We ran hybrid DFT (HSE06) on monoclinic Ca2 Mo1 O6 Y1 in #14 and found that its calculated band-gap energy is 1.2 eV.